* Nb6FePt (No. 200): r²SCAN DOS(EF) 0.70 per eV per atom